Computed values

crystal & symmetry & system & experimental value & theory & result \\
\hline
TiNi6Al & P4/mmm & - & - & r2SCAN & crystal density 7.94 g cm⁻³; energy relative to the most stable decomposition products 9 meV per atom; cohesion energy 4.97 eV per atom; N(E$_F$) 0.64 per eV per atom \\
MnPtC$_3$N$_3$ & C2/m & - & - & PBEsol & crystal density 4.65 g cm⁻³ \\
CaBeSiO4 & P1 & - & - & r2SCAN+U ΔSCF, scaled to measurement & lowest Eu²⁺ 4f–5d absorption energy 2.85 eV; photon energy of the Eu²⁺ 5d–4f luminescence 2.30 eV \\
CaTiF5 & C2/c & - & - & r2SCAN & E$_{form}$ -3.90 eV per atom \\
AgBaNaC$_4$ & R3m & - & - & r2SCAN & E$_{form}$ 0.30 eV per atom \\
SnLa$_3$Se$_3$ & P4/nmm & - & - & r2SCAN+rVV10 & V/N 28.5 Å³ per atom \\
Ba2Mg(BO3)2 & R-3m & - & - & r2SCAN+rVV10 & crystal density 5.13 g cm⁻³; energy relative to the most stable decomposition products -48 meV per atom; cohesion energy 6.35 eV per atom \\
GaOs$_4$Ti$_2$As & P4/mmm & - & - & r2SCAN & total magnetic moment per atom 0.00 Bohr magnetons per atom \\
Al$_2$Os$_3$Ge$_3$ & P-1 & - & - & r2SCAN & crystal density 11.55 g cm⁻³; energy relative to the most stable decomposition products 41 meV per atom; cohesion energy 5.63 eV per atom \\
InBeAsTe & Pmn2$_1$ & - & - & r2SCAN+rVV10 & total magnetic moment per atom 0.00 Bohr magnetons per atom \\
EuCs$_2$SiTe$_4$ & I-42m & - & - & PBE & crystal density 4.64 g cm⁻³; energy relative to the most stable decomposition products 85 meV per atom; cohesion energy 3.07 eV per atom \\
RaCu2S2 & I4/mmm & - & - & HSE06 & computed E$_{gap}$ 1.66 eV \\
V$_2$RbBr$_7$ & I4$_1$/amd & - & - & r2SCAN+U+rVV10 & E$_{form}$ -1.21 eV per atom \\
GaPt$_2$USi & P4/nmm & - & - & PBEsol & total magnetic moment per atom 0.00 Bohr magnetons per atom \\
SnMg$_2$Li$_3$ & P6$_3$/mmc & - & - & PBE & E$_{form}$ -0.21 eV per atom \\
RhYTe & Pnma & - & - & PBE & crystal density 8.19 g cm⁻³; cohesion energy 5.11 eV per atom; N(E$_F$) 0.15 per eV per atom \\
Al$_2$Pt$_2$Ni & P4/m & - & - & r2SCAN & V/N 13.6 Å³ per atom \\
ilmenite NbLiO$_3$ & - & - & NbLiO3 (R3c): smallest direct gap 3.8 eV (single crystal, optical absorption); NbLiO3 (trigonal 3m, R3c): density 4.64 g/cm³ (single crystal) & HSE06 & computed minimum direct band gap 5.62 eV; crystal density 4.40 g cm⁻³; energy relative to the most stable decomposition products 24 meV per atom \\
Mg3P2Te & P6322 & - & - & r2SCANh & computed minimum direct band gap 2.09 eV; crystal density 2.70 g cm⁻³; energy relative to the most stable decomposition products 220 meV per atom \\
Tb₂SnS₅ & Pbam, No. 55 & - & - & r2SCAN & E$_{form}$ -1.69 eV per atom \\
Mn3O4 & Cmcm & - & Mn3O4 (tetragonal, I41/amd): density 4.84 g/cm³ (298 K) & r2SCAN+U & crystal density 5.40 g cm⁻³; energy relative to the most stable decomposition products 83 meV per atom; N(E$_F$) 0.05 per eV per atom \\
Ni$_2$Lu & Imma & - & - & r2SCAN & total magnetic moment per atom 0.16 Bohr magnetons per atom \\
CsHoS2 & R-3m & - & - & r2SCAN & E$_{form}$ -2.14 eV per atom \\
CoGe & Pnma & spin polarization neglected & - & r2SCAN & bulk modulus 170 GPa \\
Na2BaTi2Si4O14 & Ima2 & - & - & HSE06 & computed minimum direct band gap 5.35 eV \\
ScMnCsTe$_3$ & Cmcm & - & - & r2SCAN+rVV10 & E$_{form}$ -1.22 eV per atom \\
TaCrMn$_2$O$_6$ & R3 & - & - & r2SCAN+U & maximum local moment m$_{max}$ 4.16 μ_B; magnetic polarization J 0.00 T; FM stabilisation energy against the most favourable competing order -30 meV per magnetic atom \\
Co$_3$Fe$_2$Sc & P4/mmm & - & - & r2SCAN & maximum local moment m$_{max}$ 3.06 μ_B; magnetic polarization J 1.53 T; absolute DOS spin polarization at E$_F$ 74 %; FM stabilisation energy against the most favourable competing order 22 meV per magnetic atom \\
CoCuCs$_3$O$_4$ & Immm & - & - & r2SCAN & crystal density 4.27 g cm⁻³; energy relative to the most stable decomposition products 42 meV per atom; cohesion energy 3.74 eV per atom \\
CaSb$_2$O$_4$ & R-3m & - & - & r2SCAN+rVV10 & E$_{form}$ -1.89 eV per atom \\
SnAgAc$_3$S$_7$ & P6$_3$ & - & - & HSE06 & E$_{form}$ -1.57 eV per atom \\
NiTi$_2$ & I4/mcm & - & - & r2SCAN & crystal density 5.82 g cm⁻³; energy relative to the most stable decomposition products 25 meV per atom; cohesion energy 4.93 eV per atom; N(E$_F$) 1.18 per eV per atom \\